| Crystal | Symmetry | System | Functional | Remark | Result |
|---|---|---|---|---|---|
| 2-MnP₄ | - | substitutional C impurity at the P site (CP), 2i site at (0.4, 0.3, 0.96), under the growth conditions most favorable for the defect | r2SCAN with HSE06 band edges | - | E_form at the VBM (q = 0) 2.69 eV; E_form at the VBM (q = -1) 2.73 eV |
| Ti₂Ni₂AlBi | I-42d, No. 122 | substitutional Sb impurity at the Bi site (SbBi), in the growth environment that most promotes this defect | r2SCAN with HSE06 band edges | Its formation energy is below zero at every Fermi level, so either the crystal takes up this defect in bulk, or a competing phase that would limit it isn't listed | E_form at the VBM (q = 0) -0.24 eV |